Calculated properties

PBEsol, on the structure from r2SCAN+rVV10, of the electrons alone predicts that LiSbTe2 (R-3m) has a PBEsol refractive index of 4.446 and a birefringence Δn calculated with PBEsol of 1.029. PBEsol, on the structure from rev-vdW-DF2, of the electrons alone gives TlCa2SbTe4 (Cmmm) a PBEsol refractive index of 4.424 and a birefringence Δn calculated with PBEsol of 0.187.